DFT results

A neutral vacancy on the Se sublattice (VSe) in In1 Se2 Y1 (space group R-3m) (28-atom cell, from the pure elements) was studied in SevenNet-0 (machine-learned potential), where its defect formation energy equals 2.79 eV. A neutral Zn vacancy (12-fold site) in NiAg2Zn5 (space group I4/mmm) (32-atom cell, from the pure elements) was studied in MACE-MPA-0 (machine-learned potential) (remark: doubtful: it relaxed to a cell whose proportions differ from the given one's by over 8%), where its defect formation energy equals 0.32 eV. Neutral Al on the As site (AlAs) (site 4 of 6) in Al4 As3 Sb1 (space group P3m1) (64-atom cell, from the pure elements) was studied in mBEEF (remark: doubtful: it includes the strain energy of another functional's geometry), where its defect formation energy equals 3.66 eV. Within revTPSS, a neutral K vacancy (site 1 of 2) in K4RuN6O12 (space group R-3) (46-atom cell, from the pure elements) (remark: doubtful: it includes the strain energy of another functional's geometry) is found to have a defect formation energy of 4.66 eV.